Simulation summary

Fe2NiPt [#47]; DFT (r2SCAN); magnitude of ms(Fe) with SOC 3.10 Bohr magnetons; magnitude of ms(Ni) with SOC 0.83 Bohr magnetons; magnitude of ms(Pt) with SOC 0.35 Bohr magnetons; total spin mag. moment incl. SO coupling 7.10 μB per formula unit